First-principles data

| Formula | System | Functional | Remark | Quadrupole coupling C_Q of ¹⁷O [MHz] |
|---|---|---|---|---|
| amorphous GaZnO_x (Ga/Zn = 2/1) | O atom (bonded to 3 Ga and 1 Zn; to 2 Ga and 1 Zn without the defect; 2.44 Å from the defect) at interstitial H (charge -1; as H on metal; nearest metals Ga at 1.6 Å, Ga at 2.0 Å, Ga at 2.5 Å, Ga at 3.1 Å and Zn at 3.4 Å) | LAK on r2SCAN geometries | such values missed their lab check; a learned potential made the glass; usually not the lowest form at this charge | 2.50 |
| amorphous InGaO_x (In/Ga = 1/2) | O atom (bonded to 2 In and 1 Ga at 1.83 to 2.26 Å), defect-free, melt-quenched sample 5 | HSE06 on r2SCAN geometries | such values missed their lab check; a learned potential made the glass | 5.68 |